At the HSE06 level, RbCaBiCl6 (P-31c) shows a theoretical lowest direct bandgap of 5.33 eV, a theoretical band gap with SOC of 4.00 eV and a theoretical smallest same-k valence-to-conduction gap with SOC of 4.00 eV.
According to r2SCAN, NpPN (Cmcm) has a number of electrons in occupied 2p states per N atom of 3.6 and a normalized first moment of the occupied N 2p projected density of states about EF of -3.34 eV.
At the r2SCAN+rVV10 level, Rb3KW2S8 (P-3m1) shows an in-plane (ab) hole effective mass of 1.6 m₀ and a hole effective mass along [001] of 7.8 m₀.
At the r2SCAN level, Cs3Ag2PbF9 (P-3m1) shows a number of electrons in occupied 5p states per Cs atom of 5.9, a normalized first moment of the occupied Cs 5p projected density of states about EF of -7.06 eV, a number of electrons in occupied 4d states per Ag atom of 9.5, a normalized first moment of the occupied Ag 4d projected density of states about EF of -2.51 eV, a number of electrons in occupied 6s states per Pb atom of 1.5 and a normalized first moment of the occupied Pb 6s projected density of states about EF of -6.05 eV.
At the r2SCAN+SOC level, Li3BiO4 (P4_2/mnm) shows a valence-band spin splitting Δv of 0.00 meV, a valence-band spin-splitting strength αv of 0.00 eV Å, an energy separation of the spin-split conduction bands of 0.00 meV and a conduction-band spin-splitting coefficient α of 0.00 eV Å.
At the r2SCAN level, MoMn4Ru (F-43m) shows a magnitude of CQ(Mn) of 7.61 MHz, a frequency of the uppermost Mn NQR line of 2.03 MHz, an EFG Vzz (Ru) of -2.43 ×10²¹ V/m², an electric field gradient asymmetry η at the ruthenium nucleus of 0.86, a magnitude of CQ(Ru) of 27.1 MHz and a frequency of the uppermost Ru NQR line of 7.33 MHz.
At the r2SCAN level, ScPd3 (P6_3/mmc) shows a density of states at the Fermi level of 0.29 per eV per atom.
At the r2SCAN+rVV10 level, TaSbS4 (P2/m) shows a bulk modulus B of 34 GPa.
At the r2SCAN+U level, cadmium manganite (I4_1/amd) shows a number of electrons in occupied 4d states per Cd atom of 9.9, a VBM-referenced center of mass of the occupied Cd 4d partial DOS of -7.34 eV, a number of electrons in occupied 3d states per Mn atom of 4.9, a VBM-referenced center of mass of the occupied Mn 3d partial DOS of -3.59 eV, a number of electrons in occupied 2p states per O atom of 5.2 and a VBM-referenced center of mass of the occupied O 2p partial DOS of -3.41 eV.
According to r2SCAN, Sc3PtCu2In3 (P-62m) has a color coordinate L* of 80, an a* value of -2, a CIE b* of 15 and a chroma C* of 15.
At the r2SCAN level, YCu4Ga8 (I4/mmm) shows a number of electrons in occupied 4p states per Ga atom of 2.2 and a normalized first moment of the occupied Ga 4p projected density of states about EF of -4.54 eV.
According to r2SCAN+U shifted to the HSE06 gap, BaSrNiF6 (P-31c) has a n(E ⊥ c) at 589 nm of 1.47 and a refractive index along the c axis at 589 nm of 1.46.
According to r2SCAN, MgFe2Rh4Al (P4/mmm) has a shortest Fe–Rh distance of 2.58 Å, a shortest Rh–Al distance of 2.58 Å and a shortest Mg–Rh distance of 2.62 Å.
According to r2SCAN, CaInAlF6 (P312) has an in-plane (ab) hole effective mass of 2.3 m₀ and a hole effective mass along [001] of 1.9 m₀.
At the r2SCAN level, YSc4Ni5 (P4/mmm) shows a ⟨q_Bader⟩(Y) of 1.46 e, a ⟨q_Bader⟩(Sc) of 1.48 e and a ⟨q_Bader⟩(Ni) of -1.48 e.
According to r2SCAN, Ba2PdAu3In4 (P-4m2) has a width of the photon-energy range with hyperbolic dispersion of 0.00 eV and an avg. Im ε_inter for λ from 800 to 2500 nm of 39.
According to r2SCAN+rVV10, K4Ba2SnP4 (Cc) has a shortest Sn–P distance of 2.53 Å, a shortest K–P distance of 3.17 Å and a shortest Ba–P distance of 3.23 Å.
At the r2SCAN level, Na3Ca2PaO6 (C2/m) shows a me* of 24.00 m₀.
According to r2SCAN+U, NpPu2F11 (Ibam) has a number of electrons in occupied 5f states per Pu atom of 4.8, a normalized first moment of the occupied Pu 5f projected density of states about EF of -2.19 eV, a number of electrons in occupied 2p states per F atom of 5.5 and a normalized first moment of the occupied F 2p projected density of states about EF of -5.21 eV.
According to r2SCAN, La2Y3Mg2 (Cmmm) has an average volume per atom of 31.6 A^3/atom.
At the r2SCAN+rVV10 level, C4H4CuN2O4Re (P21/c) shows an EFG Vzz (Cu) of -8.99 ×10²¹ V/m², an electric field gradient asymmetry η at the copper nucleus of 0.86, a magnitude of CQ(Cu) of 47.8 MHz, a frequency of the uppermost Cu NQR line of 26.7 MHz, an EFG Vzz (Re) of 6.97 ×10²¹ V/m² and an electric field gradient asymmetry η at the rhenium nucleus of 0.74.
At the r2SCAN level, BaAg4Al (P-6m2) shows a ⟨q_Bader⟩(Ba) of 1.24 e, a ⟨q_Bader⟩(Ag) of -0.47 e and a ⟨q_Bader⟩(Al) of 0.63 e.
At the r2SCAN level, Ba2Ca3Ag2 (C2/m) shows a shortest Ca–Ag distance of 3.14 Å and a shortest Ba–Ag distance of 3.50 Å.
According to r2SCAN+rVV10, MgZnSe2 (Pna21) has a splitting of the top two valence bands of 0.00 eV.
At the r2SCAN level, Ru2ZnSi (Cmcm) shows a width of the photon-energy range with hyperbolic dispersion of 0.00 eV and an avg. Im ε_inter for λ from 800 to 2500 nm of 29.
According to r2SCAN, magnesium metastannate (Pnma) has a me* of 0.32 m₀.
At the r2SCAN+rVV10 shifted to the HSE06 gap level, NH4CdPO4·H2O (Pnma) shows a refractive index along the a axis at 589 nm of 1.62, a refractive index nb at 589 nm of 1.62 and a refractive index along the c axis at 589 nm of 1.64.
According to r2SCAN+U, KMnCl3 (Pm-3m) has a largest sphere-integrated spin magnetic moment of 4.45 μB. In the lab, KMnCl3 (β, Pnma) shows an ordered moment of 3.78 μB (for Mn, spiral magnetic structure).
At the r2SCAN level, SrNiIn3 (Pnma) shows an average atomic basin volume of strontium from Bader analysis of 20.5 Å^3, an average atomic basin volume of nickel from Bader analysis of 17.5 Å^3 and an average atomic basin volume of indium from Bader analysis of 26.6 Å^3.
According to r2SCAN, KLi2SrH5 (P4/mmm) has a me* of 0.82 m₀.
According to r2SCAN, Ra2La4CuPtO10 (Cmmm) has a hull distance of 0.0 meV per atom, a crystal binding energy relative to isolated atoms of 6.01 eV atom⁻¹, a crystallographic density Dx of 8.33 g/cm^3 and an energy of formation including the spin-orbit interaction of -2.860 eV atom⁻¹.
According to r2SCAN+SOC, FeNi3Al (C2/m) has a spin part of the magnetisation of 0.79 T.